Calculated properties

We ran DFT-r2SCAN on the asymmetric 38.8° grain boundary (-8 -11 10)/(16 -5 -2) (Σ95) in L12 Al3Sc and found that its maximum interstitial hole radius, hole centre to nearest atom centre is 2.40 Å.